DFT results

According to rVV10, 2H-SnS2 has an atomic volume of 23.6 Å³/atom.

At the SevenNet-0 (machine-learned potential) level, tetragonal SnSi2CO8 (space group P-4m2) shows an atomic volume of 17.5 Å³/atom.

At the DFT (PBEsol) level, tetragonal ordered Sc0.5Ga0.5N (space group P4/mmm) (+4.5% biaxial strain in the (001) plane) shows a calculated band gap of 0.00 eV.

According to DFT (PBE), cubic AlInO3 (space group Pm-3m) has a crystal density of 6.137 g/cc, an average nearest-neighbor distance ⟨d_NN⟩ of 2.013 Å, a lattice constant a of 3.717 Å and an average In-site bond length (12 nearest neighbors) of 2.628 Å.

According to MACE-MPA-0 (machine-learned potential), rhombohedral NiCoMn2Sb2 (space group R3m) has a second-order elastic constant C44 of 58.82 GPa, a Hill-averaged Poisson ratio of 0.262, a polycrystalline longitudinal elastic wave velocity v_l of 5.004 km s⁻¹, a transverse wave speed c_T in a polycrystalline solid of 2.841 km s⁻¹ and an elastic Debye temperature θ_D of 365.5 K.

At the DFT (PBE) level, a sheet of Ga2TeSe (remark: doubtful) shows a CBM depth below vacuum of 4.35 eV.

At the DFT (PBEsol) level, a sheet of ScSbSeTe2 (-1.2% biaxial strain in its plane) shows an E(ε) − E(0) of 2.509 meV per atom and a mean in-plane stress (σ_xx + σ_yy)/2 (negative in compression) of -1.073 N/m.

At the PET-OMAD-S (machine-learned potential) level, monoclinic ReNbSi4 (space group C2/m) (remark: without LO-TO splitting) shows a highest Γ-point phonon frequency of 402 cm^-1.

At the DFT-LDA level, orthorhombic Al6CuAg2NiCo2 (space group Pmm2) (remark: doubtful: it includes the strain energy of another functional's geometry) shows an E_f of -0.33 eV per atom.

At the DFT (PBE) level, monoclinic Cu6SbAsS8 (space group Pm) (+1.2% biaxial strain in the (100) plane) shows a lattice constant a of 6.209 Å, a unit-cell edge length b of 7.647 Å, a c-axis lattice parameter of 6.627 Å, a crystal density of 4.403 g/cc, an average nearest-neighbor distance ⟨d_NN⟩ of 2.319 Å and a shortest Cu–neighbor distance in the first coordination shell of 2.298 Å.

According to DFT (PBE), tetragonal AlMnSr2O6 (space group P4/mmm) has a net spin moment of 0.23 μ_B/atom.

According to DFT (PBE), tetragonal WCeSr2S6 (space group P4/mmm) (remark: doubtful) has a highest spin moment of any atom of 0.000 μ_B.

According to PET-OMat-S (machine-learned potential), monoclinic FeMnLi2O4 (space group P2) has a Hill shear modulus of 60.97 GPa, a modulus of elasticity (Hill average) of 154.8 GPa, a Hill-averaged Poisson ratio of 0.270, a polycrystalline longitudinal elastic wave velocity v_l of 6.836 km s⁻¹, a transverse wave speed c_T in a polycrystalline solid of 3.839 km s⁻¹ and an elastic Debye temperature θ_D of 601.2 K.

According to DFT (PBE), orthorhombic Fe4Cr2HoAs6 (space group Cmcm) has an E_f of -0.19 eV per atom.

According to PET-OMat-S (machine-learned potential), hcp Re (space group P63/mmc) (+3% biaxial strain in the (11-20) plane, other dimensions held) has a frequency of the lowest Γ-point optical mode (negative values denote imaginary frequencies) of 16.77 cm^-1.

At the DFT (PBE) level, monoclinic FeSc3BC3 (space group Cm) shows an average Fe-site bond length (4 nearest neighbors) of 2.125 Å.